Calculated properties

* P₂Te₅ (C2/m): r2SCAN+D3(BJ) ρ_calc 5.640 g cm⁻³, mean distance to the closest neighbouring atom 2.611 Å, a-axis lattice constant 14.09 Å, unit cell dimension b 3.919 Å, lattice constant c 8.388 Å, β (conventional cell) 117.2 deg
* SiGe₃ (Imm2): r²SCAN ρ_calc 4.635 g cm⁻³, mean distance to the closest neighbouring atom 2.402 Å, a-axis lattice constant 3.949 Å, unit cell dimension b 13.05 Å, lattice constant c 6.838 Å, average nearest-neighbor distance around Si (CN = 4) 2.405 Å
* Au₄H₄SeS₃ (Cm): rVV10 ρ_calc 6.943 g cm⁻³, mean distance to the closest neighbouring atom 1.718 Å, a-axis lattice constant 11.78 Å, unit cell dimension b 7.300 Å, lattice constant c 6.366 Å, β (conventional cell) 122.3 deg
* NaTlCdSe₂ (C2/m): PBEsol ρ_calc 5.994 g cm⁻³, mean distance to the closest neighbouring atom 2.801 Å, a-axis lattice constant 16.99 Å, unit cell dimension b 4.470 Å, lattice constant c 8.287 Å, β (conventional cell) 118.8 deg